Ag-Al-In compound Ag2AlIn (space group R3m) by PBEsol+D3 => DOS within ~0.2 eV of EF 0.305 states/eV per atom, average electron speed at the Fermi level 11.76 10⁵ m/s
Zr2Sn (space group I4/mmm) by HSE06 => DOS within ~0.2 eV of EF 0.371 states/eV per atom, average electron speed at the Fermi level 3.428 10⁵ m/s
Ti-Co compound TiCo5 (space group P-62m) by PBEsol => DOS within ~0.2 eV of EF 1.098 states/eV per atom, spin polarisation in the vicinity of the Fermi level -42.93 %, GH 95.45 GPa, Young's modulus (Voigt–Reuss–Hill average) 250.7 GPa, elastic constant C11 338.4 GPa, elastic constant C12 181.9 GPa
hafnium zinc nitride (Hf2ZnN) (space group P63/mmc) by r2SCAN+SOC => DOS within ~0.2 eV of EF 0.364 states/eV per atom
Ta-Ru-Al compound TaRu2Al (space group I-4m2) by r2SCAN => DOS within ~0.2 eV of EF 0.518 states/eV per atom, average electron speed at the Fermi level 4.360 10⁵ m/s, direction-averaged Drude plasma frequency 4.496 eV, ab-plane unscreened plasma frequency 4.331 eV, Drude plasma frequency for light polarized along c 4.811 eV, ρ0λ averaged over transport directions 12.32 10⁻¹⁶ Ω m²
Ga2Al2N3As (space group P3m1), under an applied pressure of 20 GPa by LDA => DOS within ~0.2 eV of EF 0.237 states/eV per atom
Nb-Mn-Ru compound Nb2MnRu (space group Fm-3m) by WC (remark: doubtful) => DOS within ~0.2 eV of EF 1.030 states/eV per atom
Y3Te2Se (space group P-3m1) by r2SCAN => DOS within ~0.2 eV of EF 0.626 states/eV per atom
Zr5Mo (space group C2/m), -1.2% biaxial strain in the (001) plane by r2SCAN => DOS within ~0.2 eV of EF 1.209 states/eV per atom, energy relative to the unstrained structure 3.369 meV per atom, mean biaxial stress (tension positive) -2.080 GPa
yttrium germanide (YGe3) (space group Cmcm), biaxial ε∥ = +0.8%, (010) plane by r2SCAN => DOS within ~0.2 eV of EF 0.302 states/eV per atom, energy relative to the unstrained structure 1.357 meV per atom, mean biaxial stress (tension positive) 1.317 GPa
Nb-In-Pb compound NbInPb (space group Cmcm), using the NbInSn cell parameters by r2SCAN+SOC => DOS within ~0.2 eV of EF 0.339 states/eV per atom
nickel(II) sulfide (space group R-3m) by HSE06 => DOS within ~0.2 eV of EF 0.505 states/eV per atom, average electron speed at the Fermi level 5.606 10⁵ m/s
Ni-Ag-Sn compound Ni5AgSn2 (space group Amm2) by HISS => DOS within ~0.2 eV of EF 0.376 states/eV per atom
Hf-Au-Cu compound HfAuCu4 (space group F-43m) by LDA => DOS within ~0.2 eV of EF 0.522 states/eV per atom
Ta-Ru-Co compound TaRuCo (space group P63/mmc), -1.5% uniaxial deformation along [0001] by LDA => DOS within ~0.2 eV of EF 0.656 states/eV per atom, energy relative to the unstrained structure 3.934 meV per atom, applied uniaxial stress (σ > 0 for tension) -6.494 GPa
Ba-Au-Sn compound BaAuSn (space group Imm2) by LDA (VWN) => DOS within ~0.2 eV of EF 0.379 states/eV per atom
TiPtS2Te2 (space group P3m1) by MVS => DOS within ~0.2 eV of EF 0.499 states/eV per atom, spin polarisation in the vicinity of the Fermi level 69.07 %, largest on-site spin moment 0.250 μ_B
Hf-Ti-Ga compound HfTi2Ga (space group P4/mmm) by optB88-vdW => DOS within ~0.2 eV of EF 0.934 states/eV per atom
CsCl-type LiPd (space group Pm-3m), biaxial ε∥ = +2%, (111) plane by PBEsol => DOS within ~0.2 eV of EF 0.354 states/eV per atom, average electron speed at the Fermi level 7.533 10⁵ m/s, energy relative to the unstrained structure 4.916 meV per atom, mean biaxial stress (tension positive) 3.138 GPa
V2PtC (space group R3m) by LDA => DOS within ~0.2 eV of EF 0.724 states/eV per atom, average electron speed at the Fermi level 3.001 10⁵ m/s
lead zinc tin selenide (Pb2ZnSnSe4) (space group P2/m) by rev-vdW-DF2 => DOS within ~0.2 eV of EF 0.085 states/eV per atom
3R-niobium disulfide, applied [11-20]–[0001] shear of +1.5% by GAM => DOS within ~0.2 eV of EF 0.969 states/eV per atom, average electron speed at the Fermi level 2.084 10⁵ m/s
Ti-Ni compound Ti2Ni (space group I4/mcm) by LDA => DOS within ~0.2 eV of EF 1.427 states/eV per atom
HfMoTi2N4 (space group Pmmm) by HSE06 => DOS within ~0.2 eV of EF 0.310 states/eV per atom